DFT results

| Crystal | System | Functional | Remark | Smallest-magnitude principal value of the ¹⁰⁵Pd hyperfine tensor [MHz] | Pd-105 hyperfine principal value with the intermediate modulus [MHz] | Largest-magnitude principal value of the ¹⁰⁵Pd hyperfine tensor [MHz] | Core-polarization contribution to the ¹⁰⁵Pd Fermi-contact hyperfine term [MHz] |
|---|---|---|---|---|---|---|---|
| B4 zinc oxide | Pd substituting for Zn, charge 0, spin 1, about Cs symmetry, nucleus: Pd with 4 O at 2.12 to 2.14 Å, part of the defect and with the most spin | HSE06 | transition-metal guests' couplings missed their lab check; the orbital term is left out, and may be large | 71.0 | 91.0 | 94.0 | 22.9 |